Crystal & Space group & System & Theory & Remark & Result \\
\hline
SnGeSSe & Pmmn & (100) surface, 6.0 Å film & DFT (LDA) & doubtful: it includes the strain energy of another functional's geometry & γ$_{surf}$ 0.77 J/m^2 \\
ordered Si$_{0.5}$Ge$_{0.375}$Sn$_{0.125}$ & Amm2 & neutral Si on the Sn site (SiSn), 32-atom cell, from the pure elements & DFT (r2SCAN) & - & ΔE$_f$ -0.59 eV \\
magnesium cyanamide & P6$_3$/mmc & - & TASK & - & computed maximum bandgap in the neighbourhood of the Fermi energy 5.123 eV; computed highest occupied to lowest unoccupied eigenvalue gap 5.123 eV \\
CoPtNi2 & I-4m2 & (100) surface, 5.4 Å film & DFT (r2SCAN) & - & computed E$_g$ 0.00 eV \\